According to r2SCAN+U, RbLiUBr5 in C2/c, no. 15 has a conduction-band effective mass at 9° from the c axis of 2.0 m_e, an electron effective mass m* along a direction tilted 9° from the reciprocal axis a* of 6.3 m_e and a conduction-band effective mass along b of 22 m_e.
At the r2SCAN+U+rVV10 level, MnAlCl6 in C2 shows a conduction-band effective mass along the bc-plane normal of 2.0 m_e, a conduction-band effective mass along b of 3.6 m_e and an electron effective mass along [001] of 3.7 m_e.
At the r2SCAN+rVV10 level, Cd5Te4S in R3m, no. 160 shows an electron mass m* in the basal (ab) plane of 0.13 m_e and an electron effective mass along [001] of 0.12 m_e.
According to r2SCAN+U, Ba2CuMn2F14 in C2/c has a conduction-band effective mass along b of 3.1 m_e, an effective electron mass at 3° to the ab-plane normal of 29 m_e and an effective electron mass at 3° to the a direction of 42 m_e.
According to r2SCAN, LiAc2NbO6 in P2_1/c, no. 14 has a conduction-band effective mass along b of 1.5 m_e, an electron effective mass m* along a direction tilted 20° from the reciprocal axis a* of 2.4 m_e and a conduction-band effective mass along the [10−1] axis of 2.9 m_e.
According to r2SCAN, NaLi5F6 in C2/m, no. 12 has an effective electron mass at 15° to the a direction of 0.80 m_e and an electron effective mass perpendicular to that direction of 0.81 m_e.
According to r2SCAN, Ba2Ho(BO3)2Cl in P2_1/m, no. 11 has a conduction-band effective mass at 2° from the c axis of 0.77 m_e, an electron effective mass m* along a direction tilted 2° from the reciprocal axis a* of 1.2 m_e and a conduction-band effective mass along b of 1.4 m_e.
According to r2SCAN+U, K3Sc3MoO8 in C2/m has a conduction-band effective mass along b of 1.2 m_e and an electron effective mass along [001] of 12 m_e.
According to r2SCAN, strontium boroarsenate in P3_121, no. 152 has an electron mass m* in the basal (ab) plane of 0.52 m_e and an electron effective mass along [001] of 0.59 m_e.
At the r2SCAN level, ScInS2 in R3m, no. 160 shows an electron mass m* in the basal (ab) plane of 0.42 m_e and an electron effective mass along [001] of 0.39 m_e.
According to r2SCAN+U, orthorhombic FeAlO3 has an electron effective mass along the a axis of 6.4 m_e and an electron effective mass along [001] of 34 m_e.
According to r2SCAN+rVV10, Cs3Na3MgBr8 in R-3m, no. 166 has an electron mass m* in the basal (ab) plane of 0.42 m_e and an electron effective mass along [001] of 0.43 m_e.